First-principles data

| Crystal | Space group | System | Functional | Remark | Result |
|---|---|---|---|---|---|
| ordered Ga0.75Al0.25N | Pm | (001) biaxial strain, ε∥ = -2.25%, ε⊥ = 0 | GFN1-xTB (tight binding) | - | strain-induced change in total energy 10.12 meV per atom; average in-plane stress (tensile positive) -5.925 GPa |
| In1 N3 Sc2 | P-3m1 | +2.4% [0001]/[1-100] shear strain | MACE-MPA-0 (machine-learned potential) | - | strain-induced change in total energy 2.239 meV per atom; shear stress component 2.492 GPa |
| O8 Si1 Zr3 | P-43m | under uniaxial strain of +1.2% in the [110] direction | r²SCAN | - | strain-induced change in total energy 1.228 meV per atom; uniaxial stress σ (positive in tension) 3.122 GPa |
| Na1 Nb1 S2 | P63/mmc | under biaxial strain of -2.4% in the (10-10) plane | GGA-PBE | - | strain-induced change in total energy 11.87 meV per atom; average in-plane stress (tensile positive) -4.308 GPa |
| cubic caesium hexafluoroaluminate | Fm-3m | +1% uniaxial deformation along [110], cell otherwise fixed | PET-MAD-S 1.6 (machine-learned potential) | - | strain-induced change in total energy 0.320 meV per atom; uniaxial stress σ (positive in tension) 0.520 GPa |
| Co3 Fe2 Ni1 | Cm | under biaxial strain of +0.75% in the (100) plane | SevenNet-0 (machine-learned potential) | - | strain-induced change in total energy 0.596 meV per atom; average in-plane stress (tensile positive) 1.157 GPa |
| O7 Sc2 Ti2 | C2/m | under biaxial strain of -0.75% in the (010) plane | rigid-ion Morse (force field) | - | strain-induced change in total energy 0.864 meV per atom; average in-plane stress (tensile positive) -1.408 GPa |
| ordered Hf0.5Zr0.5SSe | - | free-standing 2D crystal, under an in-plane biaxial strain of +1% | GGA-PBEsol | - | strain-induced change in total energy 2.206 meV per atom; average in-plane stress (tensile positive) 0.889 N/m |
| fcc gold | - | under biaxial strain of -2.25% in the (001) plane | r²SCAN | doubtful | strain-induced change in total energy 4.244 meV per atom |
| ordered HgS0.5Se0.5 | P3m1 | under uniaxial strain of +1% in the [0001] direction | Stillinger-Weber (force field) | - | strain-induced change in total energy 0.566 meV per atom; uniaxial stress σ (positive in tension) 0.678 GPa |
| ordered W0.5Mo0.5S1.5Se0.5 | P3m1 | +4.5% [1-100]/[11-20] shear strain | PET-OMAD-S+D3(BJ) (machine-learned potential) | - | strain-induced change in total energy 9.373 meV per atom; shear stress component 4.008 GPa |
| zinc blende indium monoantimonide | - | under uniaxial strain of +0.5% in the [111] direction | PET-MAD-S 1.6 (machine-learned potential) | - | strain-induced change in total energy 0.240 meV per atom; uniaxial stress σ (positive in tension) 0.397 GPa |
| ordered Hf0.5Ti0.5N | Pmmn | under biaxial strain of -3% in the (001) plane | PET-MAD-S 1.6 (machine-learned potential) | - | strain-induced change in total energy 31.18 meV per atom; average in-plane stress (tensile positive) -16.37 GPa |
| Ge7 Si5 | P3m1 | under biaxial strain of +1.5% in the (10-10) plane | r²SCAN | - | strain-induced change in total energy 5.591 meV per atom; average in-plane stress (tensile positive) 2.913 GPa |
| Cr2AlAs | P21 | +3% biaxial strain in the (100) plane, other dimensions held | PET-OMat-S (machine-learned potential) | - | strain-induced change in total energy 18.19 meV per atom; average in-plane stress (tensile positive) 6.902 GPa |
| Co1 Cu1 Ni2 | R3m | under uniaxial strain of -1.2% in the [11-20] direction | PET-OMat-S (machine-learned potential) | - | strain-induced change in total energy 1.280 meV per atom; uniaxial stress σ (positive in tension) -3.100 GPa |
| Fe1 Ni1 Pt1 | P3m1 | under biaxial strain of -2% in the (0001) plane | EAM (force field) | - | strain-induced change in total energy 10.70 meV per atom; average in-plane stress (tensile positive) -7.387 GPa |
| Hf1 N5 Ti3 V1 | Cm | under biaxial strain of +2% in the (100) plane | MACE-MPA-0 (machine-learned potential) | - | strain-induced change in total energy 10.77 meV per atom; average in-plane stress (tensile positive) 8.514 GPa |
| B1 In5 N4 P2 | P3m1 | under biaxial strain of -2% in the (0001) plane | SevenNet-0+D3(BJ) (machine-learned potential) | - | strain-induced change in total energy 5.524 meV per atom; average in-plane stress (tensile positive) -2.678 GPa |
| ordered Ge0.3125Si0.6875 | Pm | under biaxial strain of +1% in the (010) plane | Tersoff (force field) | - | strain-induced change in total energy 2.425 meV per atom; average in-plane stress (tensile positive) 1.828 GPa |
| O1-nickel(IV) oxide | - | (0001) biaxial strain, ε∥ = +1.5%, ε⊥ = 0 | r2SCAN+rVV10 | - | strain-induced change in total energy 6.524 meV per atom; average in-plane stress (tensile positive) 7.026 GPa |
| SnSi2Ge3 | I-4m2 | +1.2% shear strain between [100] and [001] | HSE | doubtful: it includes the strain energy of another functional's geometry | strain-induced change in total energy 0.645 meV per atom |
| Ag2 Co1 Cu1 | P-6m2 | under biaxial strain of +1% in the (0001) plane | EAM (force field) | - | strain-induced change in total energy 1.995 meV per atom; average in-plane stress (tensile positive) 2.145 GPa |
| hafnium silicon selenide | P4/nmm | under biaxial strain of -2% in the (001) plane | GGA-PBEsol | doubtful | strain-induced change in total energy 10.81 meV per atom |